## Al₄As₂O₉ [Pbam, no. 55]
r2SCAN results
maximum polar LO phonon wavenumber: 1028 1/cm

## SrMgSn(PO₄)₂ [P1̄, no. 2]
r2SCAN results
maximum polar LO phonon wavenumber: 1176 1/cm